Calculated properties

## silver gallium oxide (No. 156), (11-20) face, 4.8 Å film
WC results
remark: doubtful: the cells may differ in a second way, such as a distortion that only some of them made, so their differences needn't come from the stated change
surface energy: 0.38 J/m2

## lead cadmium telluride Pb3CdTe4 (No. 166)
MACE-MPA-0 (machine-learned potential) results
bulk modulus: 40 GPa

## Sr4Hf2ZrSnO12 (No. 10)
r2SCAN results
remark: doubtful: it includes the strain energy of another functional's geometry
energy of formation: -3.42 eV/atom

## ordered ZnTe0.5Se0.5 (No. 115)
r2SCAN results
mean electronic relative permittivity: 7.199

## RuSn2 (I4/mcm), As substituting for Sn, 25% As
PBE results
density of states within about 0.4 eV of the Fermi level: 0.532 states/eV per atom

## B2 nickel monoaluminide, (110) face, 16.2 Å film
AM05 results
density of states within about 0.2 eV of the Fermi level: 0.484 states/eV per atom

## Y2In intermetallic (No. 194), (11-20) face, 10.6 Å film
PBE results
density of states within about 0.2 eV of the Fermi level: 1.140 states/eV per atom

## ordered SnS0.5Se1.5 (No. 11), free-standing 2D crystal, 2 layers
PBEsol+D3(BJ) results
remark: doubtful
mean electron mass: 0.31 m_e